At the r²SCAN+D3(BJ)-ATM level, the (11-20) facet of Zr-Cu-Ga compound ZrCuGa in P-6m2 (thickness t = 8.3 Å) shows a computed electronic band gap of 0.0 eV.
According to r²SCAN+rVV10, monoclinic lanthanum orthotantalate has a computed electronic band gap of 3.9 eV.
At the r²SCAN level, FePt3Cu2 in Cmmm shows a computed electronic band gap of 0.0 eV.
According to r²SCAN+rVV10, the (110) facet of Hf-Zr-Pd compound HfZr<sub>3</sub>Pd<sub>2</sub> in P4mm (thickness t = 9.3 Å) has a computed electronic band gap of 0.0 eV.
According to HISS, the (100) facet of magnesium mercury telluride (MgHg<sub>2</sub>Te<sub>3</sub>) in Cmc2<sub>1</sub> (thickness t = 13.7 Å) has a computed electronic band gap of 2.1 eV.
According to EV93, a 2D sheet of TiP<sub>2</sub>S<sub>6</sub> in R3 (2 monolayers) has a computed electronic band gap of 1.5 eV.
According to GGA-PBEsol, the (001) facet of niobium vanadium boride (NbVB) in I4/mmm (thickness t = 6.5 Å) has a computed electronic band gap of 0.0 eV.
According to HSE, the (11-20) facet of Mg-Y-In compound Mg<sub>2</sub>Y<sub>3</sub>In in P-3m1 (thickness t = 10.6 Å) has a computed electronic band gap of 0.0 eV.
According to r²SCAN, the Ti-Co-Ga compound Ti<sub>2</sub>CoGa in P4/mmm has a computed electronic band gap of 0.0 eV.
According to optB88-vdW, the (110) facet of Cr-Mn-Ni compound CrMn<sub>2</sub>Ni in P4/mmm (thickness t = 6.1 Å) (remark: doubtful) has a computed electronic band gap of 0.0 eV.
According to r²SCAN, the (10-11) facet of Nb-Ru compound Nb<sub>6</sub>Ru<sub>7</sub> in R-3m (thickness t = 8.7 Å) has a computed electronic band gap of 0.0 eV.
According to MS1, the Ti-Cu-Al compound Ti<sub>2</sub>CuAl<sub>3</sub> in P6<sub>3</sub>/mmc has a computed electronic band gap of 0.0 eV.